- Pb2SSe (I41/amd), (101) surface, 10.7 Å film: DFT (LDA) conduction band minimum below the vacuum level 3.78 eV
- MgScNi, slab cut parallel to the (001) plane, about 8 Å thick (on the ordered crystal's own axes), with Cd for the outermost Mg: MS-PBEl work function φ 3.58 eV